{"compound": "LaAl", "space_group": "Cmcm", "method": "DFT-r2SCAN", "RMS Fermi velocity v_F,rms [10⁵ m/s]": 4.38, "plasma frequency for light polarized along a [eV]": 1.92, "ω_p (E ∥ b) [eV]": 2.53, "ω_p,c [eV]": 2.99}
{"compound": "Gd3Al2", "space_group": "P42/mnm", "method": "DFT-r2SCAN", "RMS Fermi velocity v_F,rms [10⁵ m/s]": 2.58, "plasma frequency for light polarized along a [eV]": 1.62, "ω_p (E ∥ b) [eV]": 1.62, "ω_p,c [eV]": 2.27}
{"compound": "Ir3NiNp2", "space_group": "R-3m", "method": "DFT-r2SCAN", "RMS Fermi velocity v_F,rms [10⁵ m/s]": 2.87, "plasma frequency for light polarized along a [eV]": 3.60, "ω_p (E ∥ b) [eV]": 3.60, "ω_p,c [eV]": 3.66}
{"compound": "UCoGa", "space_group": "P-62m", "method": "DFT-r2SCAN", "RMS Fermi velocity v_F,rms [10⁵ m/s]": 2.49, "plasma frequency for light polarized along a [eV]": 2.13, "ω_p (E ∥ b) [eV]": 2.13, "ω_p,c [eV]": 3.22}
{"compound": "Cu3Ni6Co2", "space_group": "R-3m", "method": "DFT-r2SCAN", "RMS Fermi velocity v_F,rms [10⁵ m/s]": 4.72, "plasma frequency for light polarized along a [eV]": 7.01, "ω_p (E ∥ b) [eV]": 7.01, "ω_p,c [eV]": 5.05}
{"compound": "Al5Cu2Th", "space_group": "Immm", "method": "DFT-r2SCAN", "RMS Fermi velocity v_F,rms [10⁵ m/s]": 6.12, "plasma frequency for light polarized along a [eV]": 4.45, "ω_p (E ∥ b) [eV]": 4.09, "ω_p,c [eV]": 4.40}
{"compound": "CuIrCa", "space_group": "Imma", "method": "DFT-r2SCAN", "RMS Fermi velocity v_F,rms [10⁵ m/s]": 4.41, "plasma frequency for light polarized along a [eV]": 3.03, "ω_p (E ∥ b) [eV]": 5.59, "ω_p,c [eV]": 3.48}
{"compound": "NiPtAl2", "space_group": "P4/mmm", "method": "DFT-r2SCAN", "RMS Fermi velocity v_F,rms [10⁵ m/s]": 8.41, "plasma frequency for light polarized along a [eV]": 7.29, "ω_p (E ∥ b) [eV]": 7.29, "ω_p,c [eV]": 6.70}
{"compound": "Ir4Zn3Si", "space_group": "I4/mmm", "method": "DFT-r2SCAN", "RMS Fermi velocity v_F,rms [10⁵ m/s]": 9.79, "plasma frequency for light polarized along a [eV]": 6.72, "ω_p (E ∥ b) [eV]": 6.72, "ω_p,c [eV]": 6.32}
{"compound": "Al4Ni15V", "space_group": "P4/m", "method": "DFT-r2SCAN", "RMS Fermi velocity v_F,rms [10⁵ m/s]": 1.96, "plasma frequency for light polarized along a [eV]": 2.32, "ω_p (E ∥ b) [eV]": 2.32, "ω_p,c [eV]": 2.76}
{"compound": "Al3Co2La3", "space_group": "C2/m", "method": "DFT-r2SCAN", "RMS Fermi velocity v_F,rms [10⁵ m/s]": 3.16, "plasma frequency for light polarized along a [eV]": 2.51, "ω_p (E ∥ b) [eV]": 1.86, "ω_p,c [eV]": 2.70}
{"compound": "Al3Ni2La", "space_group": "Cmcm", "method": "DFT-r2SCAN", "RMS Fermi velocity v_F,rms [10⁵ m/s]": 4.02, "plasma frequency for light polarized along a [eV]": 3.76, "ω_p (E ∥ b) [eV]": 2.93, "ω_p,c [eV]": 2.89}
{"compound": "Co3FeTb2", "space_group": "R-3m", "method": "DFT-r2SCAN", "RMS Fermi velocity v_F,rms [10⁵ m/s]": 3.63, "plasma frequency for light polarized along a [eV]": 3.31, "ω_p (E ∥ b) [eV]": 3.31, "ω_p,c [eV]": 3.37}
{"compound": "TiAl2", "space_group": "Cmmm", "method": "DFT-r2SCAN", "RMS Fermi velocity v_F,rms [10⁵ m/s]": 4.55, "plasma frequency for light polarized along a [eV]": 3.47, "ω_p (E ∥ b) [eV]": 4.07, "ω_p,c [eV]": 3.00}
{"compound": "Al3Cr", "space_group": "I4/mmm", "method": "DFT-r2SCAN", "RMS Fermi velocity v_F,rms [10⁵ m/s]": 6.46, "plasma frequency for light polarized along a [eV]": 4.85, "ω_p (E ∥ b) [eV]": 4.85, "ω_p,c [eV]": 3.18}
{"compound": "AlGaFe", "space_group": "P4/nmm", "method": "DFT-r2SCAN", "RMS Fermi velocity v_F,rms [10⁵ m/s]": 3.74, "plasma frequency for light polarized along a [eV]": 0.91, "ω_p (E ∥ b) [eV]": 0.91, "ω_p,c [eV]": 0.84}
{"compound": "Ni2InGe", "space_group": "P21/m", "method": "DFT-r2SCAN", "RMS Fermi velocity v_F,rms [10⁵ m/s]": 7.33, "plasma frequency for light polarized along a [eV]": 7.19, "ω_p (E ∥ b) [eV]": 4.93, "ω_p,c [eV]": 5.71}
{"compound": "TbAl3", "space_group": "R-3m", "method": "DFT-r2SCAN", "RMS Fermi velocity v_F,rms [10⁵ m/s]": 6.58, "plasma frequency for light polarized along a [eV]": 4.16, "ω_p (E ∥ b) [eV]": 4.16, "ω_p,c [eV]": 4.30}
{"compound": "AlU2", "space_group": "C2/m", "method": "DFT-r2SCAN", "RMS Fermi velocity v_F,rms [10⁵ m/s]": 2.09, "plasma frequency for light polarized along a [eV]": 2.47, "ω_p (E ∥ b) [eV]": 2.69, "ω_p,c [eV]": 3.34}
{"compound": "L10 RhTi", "method": "DFT-r2SCAN", "RMS Fermi velocity v_F,rms [10⁵ m/s]": 3.78, "plasma frequency for light polarized along a [eV]": 4.84, "ω_p (E ∥ b) [eV]": 4.84, "ω_p,c [eV]": 6.31}
{"compound": "Al3Pd2Eu", "space_group": "P6/mmm", "method": "DFT-r2SCAN", "RMS Fermi velocity v_F,rms [10⁵ m/s]": 3.90, "plasma frequency for light polarized along a [eV]": 3.42, "ω_p (E ∥ b) [eV]": 3.42, "ω_p,c [eV]": 4.55}
{"compound": "Rh5V2Ge", "space_group": "Pbam", "method": "DFT-r2SCAN", "RMS Fermi velocity v_F,rms [10⁵ m/s]": 1.41, "plasma frequency for light polarized along a [eV]": 1.77, "ω_p (E ∥ b) [eV]": 1.63, "ω_p,c [eV]": 1.97}
{"compound": "Ir4Mn", "space_group": "I4/m", "method": "DFT-r2SCAN", "RMS Fermi velocity v_F,rms [10⁵ m/s]": 3.14, "plasma frequency for light polarized along a [eV]": 3.70, "ω_p (E ∥ b) [eV]": 3.70, "ω_p,c [eV]": 4.12}
{"compound": "Ni3RhSi4", "space_group": "Pm", "method": "DFT-r2SCAN", "RMS Fermi velocity v_F,rms [10⁵ m/s]": 5.93, "plasma frequency for light polarized along a [eV]": 4.76, "ω_p (E ∥ b) [eV]": 4.73, "ω_p,c [eV]": 2.97}
{"compound": "LaGaAl3", "space_group": "I4mm", "method": "DFT-r2SCAN", "RMS Fermi velocity v_F,rms [10⁵ m/s]": 6.61, "plasma frequency for light polarized along a [eV]": 4.74, "ω_p (E ∥ b) [eV]": 4.74, "ω_p,c [eV]": 5.68}
{"compound": "Mn4Ir7Ge6", "space_group": "Im-3m", "method": "DFT-r2SCAN", "RMS Fermi velocity v_F,rms [10⁵ m/s]": 3.56, "plasma frequency for light polarized along a [eV]": 2.60, "ω_p (E ∥ b) [eV]": 2.60, "ω_p,c [eV]": 2.60}
{"compound": "Ni9Mn2W", "space_group": "P4/mmm", "method": "DFT-r2SCAN", "RMS Fermi velocity v_F,rms [10⁵ m/s]": 2.16, "plasma frequency for light polarized along a [eV]": 2.99, "ω_p (E ∥ b) [eV]": 2.99, "ω_p,c [eV]": 0.91}
{"compound": "Mn2Ni", "space_group": "Immm", "method": "DFT-r2SCAN", "RMS Fermi velocity v_F,rms [10⁵ m/s]": 4.69, "plasma frequency for light polarized along a [eV]": 3.98, "ω_p (E ∥ b) [eV]": 5.13, "ω_p,c [eV]": 5.14}
{"compound": "Co", "space_group": "Fm-3m", "method": "DFT-r2SCAN", "RMS Fermi velocity v_F,rms [10⁵ m/s]": 6.55, "plasma frequency for light polarized along a [eV]": 7.99, "ω_p (E ∥ b) [eV]": 7.99, "ω_p,c [eV]": 7.99}
{"compound": "Zr2Co2Ga", "space_group": "P4/mbm", "method": "DFT-r2SCAN", "RMS Fermi velocity v_F,rms [10⁵ m/s]": 2.56, "plasma frequency for light polarized along a [eV]": 2.42, "ω_p (E ∥ b) [eV]": 2.42, "ω_p,c [eV]": 3.37}
{"compound": "AlCuCr", "space_group": "P4/nmm", "method": "DFT-r2SCAN", "RMS Fermi velocity v_F,rms [10⁵ m/s]": 2.03, "plasma frequency for light polarized along a [eV]": 2.05, "ω_p (E ∥ b) [eV]": 2.05, "ω_p,c [eV]": 2.13}
{"compound": "Rh7In", "space_group": "Fm-3m", "method": "DFT-r2SCAN", "RMS Fermi velocity v_F,rms [10⁵ m/s]": 5.36, "plasma frequency for light polarized along a [eV]": 7.20, "ω_p (E ∥ b) [eV]": 7.20, "ω_p,c [eV]": 7.20}